{"compound": "MgBeGe2As4", "space_group": "I-4", "method": "GGA-PBEsol", "directionally averaged hole effective mass (harmonic mean) [m_e]": 0.159, "G_VRH [GPa]": 34.60, "Hill Young's modulus EH [GPa]": 88.15, "elastic tensor component C11 [GPa]": 95.00, "elastic tensor component C12 [GPa]": 48.88}
{"compound": "Ca2Au3Ga", "space_group": "Pmm2", "method": "r²SCAN", "V/N [Å^3/atom]": 22.2}
{"compound": "Pd4Si", "space_group": "Cmmm", "method": "r2SCAN+rVV10", "E_f [eV/atom]": -0.47}
{"compound": "CoAl", "space_group": "R-3m", "method": "GGA-PBEsol", "incompressibility [GPa]": 194, "experiment": "CoAl (CsCl type, Pm-3m): bulk modulus 162 GPa"}